Simulation summary

Formula, Case, Method, Remark, "Trap energy E_T − E_V for the +2/0 transition, with respect to the a-ZrO₂ valence band [eV]"
O vacancy in the vicinity of the a-Al₂O₃/a-ZrO₂ interface, "a-Al₂O₃ side, 2.0 Å from interface 2, local coordination 3 Al + 1 Zr", TASK, one site in one model; includes a wider rearrangement of the stack; not converged with the cell's size; a lower structure may be missing; the same calculation in HSE06 missed its lab check, 3.73